compound; case; functional; net magnetic moment [μB/atom]
NbN (niobium mononitride); (101̄0)-oriented film, thickness ~8 Å, Mo replacing the outermost Nb atoms; PW91; 0.20